TaNbC2 (space group I41/amd), (001) surface, 6.7 Å film by PBEsol -> surface formation energy 1.77 J/m2